Computed values

Task: estimate the PBE+D3(BJ) result for Bi$_{2}$S$_{3}$SbScTe$_{3}$ (space group Cm, No. 8).
Answer: mean distance from Sb to its nearest neighbour 2.619 Å and mean distance from Sc to its nearest neighbour 2.618 Å